Simulation summary

C at the Σ7 (21-30)[0001] symmetric tilt grain boundary in hcp Ru, one solute atom per 0.61 nm²; DFT (PBEsol) (remark: the same calculation in r2SCAN missed its lab check); impurity segregation energy at the preferred site with respect to an interstitial position in bulk Ru (negative = exothermic): -1.30 eV
N at the Ru(0001)/TiN(001) coincidence interface, most stable interstitial site, solute density one per 1.01 nm², cells matched 16:11 at the surfaces, in-plane twist 4.3°, TiN strains 3.1% and -0.2%; r2SCAN meta-GGA (remark: not checked against measurements; an idealized interface, with no sites tried inside the TiN); E_seg vs. interstitial solute in bulk Ru (E_seg < 0: segregation favored): -1.27 eV